Calculated properties

| Compound | Symmetry | Functional | Result |
|---|---|---|---|
| Hf2InTi | I4/mmm | DFT-r2SCAN | unsigned quadrupole coupling constant (QCC) of Ti 46.9 MHz; frequency of the uppermost Ti NQR line 10.0 MHz; EFG tensor eigenvalue Vzz for In 0.24 ×10²¹ V/m²; In quadrupolar asymmetry parameter ηQ 0.13; unsigned quadrupole coupling constant (QCC) of In 4.40 MHz; frequency of the uppermost In NQR line 0.732 MHz |
| BiNO4 | Aem2 | r²SCAN+rVV10 | unsigned quadrupole coupling constant (QCC) of N 0.558 MHz; frequency of the uppermost N NQR line 0.447 MHz |
| Br6KLaSr | P-31c | r²SCAN+rVV10 | unsigned quadrupole coupling constant (QCC) of Sr 9.39 MHz; frequency of the uppermost Sr NQR line 1.56 MHz; EFG tensor eigenvalue Vzz for La 1.88 ×10²¹ V/m²; La quadrupolar asymmetry parameter ηQ 0.00; unsigned quadrupole coupling constant (QCC) of La 9.37 MHz; frequency of the uppermost La NQR line 2.01 MHz |
| Ir4La2MgSn3 | P-4m2 | DFT-r2SCAN | unsigned quadrupole coupling constant (QCC) of Mg 0.977 MHz; frequency of the uppermost Mg NQR line 0.293 MHz |
| Cu5Zn2Ga2 | C2/m | DFT-r2SCAN | unsigned quadrupole coupling constant (QCC) of Ga 29.4 MHz; frequency of the uppermost Ga NQR line 14.7 MHz |
| C11H16Cl2N2OPdS | P-1 | r²SCAN+rVV10 | unsigned quadrupole coupling constant (QCC) of S 26.7 MHz; frequency of the uppermost S NQR line 14.6 MHz |
| SrCaZn2F8 | I-4 | DFT-r2SCAN | unsigned quadrupole coupling constant (QCC) of Ca 0.435 MHz; frequency of the uppermost Ca NQR line 0.093 MHz |
| TiTaMo6 | P4/mmm | DFT-r2SCAN | unsigned quadrupole coupling constant (QCC) of Ta 77.4 MHz; frequency of the uppermost Ta NQR line 16.6 MHz |
| Ga2IrPdSr | P4/nmm | DFT-r2SCAN | unsigned quadrupole coupling constant (QCC) of Pd 124 MHz; frequency of the uppermost Pd NQR line 37.3 MHz |
| Cl9Cs3Lu2 | R-3c | r²SCAN+rVV10 | unsigned quadrupole coupling constant (QCC) of Lu 539 MHz; frequency of the uppermost Lu NQR line 116 MHz |
| Hf2Be2Tl | Cmmm | DFT-r2SCAN | unsigned quadrupole coupling constant (QCC) of Be 0.378 MHz; frequency of the uppermost Be NQR line 0.190 MHz; EFG tensor eigenvalue Vzz for Tl -27.5 ×10²¹ V/m²; Tl quadrupolar asymmetry parameter ηQ 0.55 |
| Sc5CoNi2In2 | P4/mbm | DFT-r2SCAN | unsigned quadrupole coupling constant (QCC) of Ni 14.3 MHz; frequency of the uppermost Ni NQR line 7.86 MHz; EFG tensor eigenvalue Vzz for In -5.10 ×10²¹ V/m²; In quadrupolar asymmetry parameter ηQ 0.62; unsigned quadrupole coupling constant (QCC) of In 95.2 MHz; frequency of the uppermost In NQR line 15.4 MHz |